## CsRbLi<sub>2</sub>Te<sub>2</sub> (P4mm, tetragonal)
GGA-PBEsol results
computed minimum direct band gap: 2.312 eV

## IrPt (I4<sub>1</sub>/amd, tetragonal)
GGA-PBEsol results
volume per atom: 14.5 Å3/atom

## Ag8Al (I4/mmm), +3% biaxial strain in the (110) plane
GFN1-xTB (tight binding) results
volume per atom: 18.7 Å3/atom

## KHf<sub>2</sub>N<sub>3</sub> (P-3m1, trigonal)
GW (G0W0@PBE) results
computed band gap E<sub>g</sub>: 2.58 eV

## HfZr<sub>4</sub>Cu (P4/mmm, tetragonal)
r²SCAN results
ρ<sub>ph</sub>(300 K) in the ab plane: 59.29 μΩ·cm
phonon-limited resistivity along the c axis at room temperature: 109.8 μΩ·cm
λ<sub>ep</sub>: 0.927
electron mean free path λ (300 K): 2.021 nm

## LaAg2Al2 (I4/mmm)
GGA-PBEsol results
remark: without LO-TO splitting
highest phonon wavenumber at q = 0 (without LO–TO splitting): 345 1/cm

## La<sub>2</sub>AgAl<sub>7</sub> (P-4m2, tetragonal)
rev-vdW-DF2 results
formation energy: -0.42 eV/atom

## SrPd<sub>2</sub>Si<sub>2</sub> (I4/mmm, tetragonal)
GGA-PBEsol results
intrinsic resistivity at 300 K: 22.1 μΩ·cm

## LiHfIrSn (F-43m, cubic)
PET-MAD-S 1.6+D3(BJ) (machine-learned potential) results
lowest zone-centre optic mode frequency (negative when imaginary): 139.0 1/cm
κ<sub>l</sub>,avg (300 K): 7.280 W/m·K
Tr(κ<sub>L</sub>)/3 at room temperature with zero isotopic mass variance: 7.416 W/m·K

## ScBiS2 (C2/c), -2.4% uniaxial strain along [010], other dimensions held
HSE results
computed band gap E<sub>g</sub>: 0.00 eV

## MoSi (P213), on the lattice of VSi
HSE results
remark: without LO-TO splitting
highest phonon wavenumber at q = 0 (without LO–TO splitting): 513 1/cm

## ordered Ga<sub>0.4</sub>Al<sub>0.6</sub>P (I-4m2, tetragonal), at the lattice parameters of Ga<sub>2</sub>Al<sub>3</sub>As<sub>5</sub>
M06 results
computed minimum direct band gap: 2.614 eV

## Sc<sub>4</sub>HfZrN<sub>4</sub> (C2/m, monoclinic)
r²SCAN results
computed band gap E<sub>g</sub>: 0.00 eV

## KBaAs (F-43m, cubic)
HSE results
computed minimum direct band gap: 1.983 eV
shear modulus (VRH average): 12.06 GPa
Young's modulus E in the Hill approximation: 30.97 GPa
c<sub>11</sub>: 46.21 GPa
c<sub>12</sub>: 12.72 GPa
c<sub>44</sub>: 9.66 GPa

## Ti<sub>2</sub>V<sub>3</sub>CN<sub>4</sub> (P-6m2, hexagonal)
GGA-PBEsol results
bulk elastic modulus: 306 GPa

## Ca3CoC4 (C2/m), -1% biaxial strain in the (100) plane
HSE results
computed band gap E<sub>g</sub>: 0.00 eV